Computed values

- TlZn3GaO6(11-20) surface (R3m): r2SCAN E_vac − E_VBM 5.87 eV
- Li7Cu2N3(11-20) surface (R-3m): r2SCAN+rVV10 E_vac − E_VBM 2.27 eV
- Tl2SnTe3(010) surface (Pnma): r2SCAN E_vac − E_VBM 4.26 eV
- NaCl-type BaPo(100) surface: r2SCAN+rVV10 E_vac − E_VBM 4.39 eV
- SrMnTeO6(0001) surface (P312): r2SCAN E_vac − E_VBM 4.00 eV
- Sr2MgWO6(100) surface (I4/m): r2SCAN E_vac − E_VBM 5.99 eV
- Ga2Te3(010) surface (Cc): r2SCAN E_vac − E_VBM 5.11 eV
- Ba2CdAsP (Cmc21), (130) surface: r2SCAN E_vac − E_VBM 3.21 eV